Formula	Symmetry	Theory	Number of interstitial electrons per formula unit
Ba2IrN	#123	r²SCAN+rVV10	0.05